baddeleyite-type HfO$_{2}$, Cr-on-Hf substitution, net magnetization 1 μB (q = +1), 2 μB (q = 0)
functional: DFT (r2SCAN)
ΔQ in the one-dimensional configuration coordinate diagram (+1/0): 2.71 amu^½ Å
maximum atomic displacement between charge states +1 and 0: 0.18 Å

beta-Si$_{3}$N$_{4}$, Y-on-Si substitution, net magnetization 1 μB (q = 0), 0 μB (q = -1)
functional: HISS
ΔQ in the one-dimensional configuration coordinate diagram (0/-1): 1.16 amu^½ Å
maximum atomic displacement between charge states 0 and -1: 0.11 Å

GaN, Tc-on-Ga substitution, net magnetization 2 μB (q = +2), 1 μB (q = +1)
functional: DFT (r2SCAN)
ΔQ in the one-dimensional configuration coordinate diagram (+2/+1): 1.37 amu^½ Å
maximum atomic displacement between charge states +2 and +1: 0.08 Å

diamond cubic Si in Fd-3m, W on Si's site, net spin 2 μB at charge 0 and 1 μB at charge -1
functional: hybrid DFT (HSE06)
ΔQ in the one-dimensional configuration coordinate diagram (0/-1): 0.61 amu^½ Å
maximum atomic displacement between charge states 0 and -1: 0.04 Å